Computed values

C14H12N2S4 (P-1), 4 GPa
functional: HSE06+D3(BJ)
theoretical energy gap: 1.69 eV